Calculated properties

With r2SCAN meta-GGA, we obtain for a neutral Te-on-Mn antisite (next to 6 Te and 1 Ti) in Mn2TiCrTe6 (R3) (30-atom cell, from the pure elements) a defect formation enthalpy ΔH_f of 2.09 eV.
Calculations on monoclinic Na2LaSbTe4 (P2/m) with HSEsol yield a Debye temperature from elastic wave velocities of 189.8 K.